Computed values

Crystal	Case	Method	Remark	Result
CH2C(C)CH2 adsorbed on the Al-terminated Ni2Al3(10-11) surface	-	RPBE//rev-vdW-DF2	the same calculation in rev-vdW-DF2 missed its lab check	formation energy relative to CH4(g) and H2(g) 4.57 eV
InAlP2 (P-4m2) containing 1.4×10²¹ Zn atoms/cm³ in place of 12.5% of the Al atoms	ordered-alloy model without spin-orbit coupling, periodic arrangement of neutral dopant atoms, undoped bulk r2SCAN cell dimensions	LAK on r2SCAN geometries	the same calculation in HSE06 missed its lab check	m*h,opt 0.715 m_0; ωp (unscreened) 1.62 eV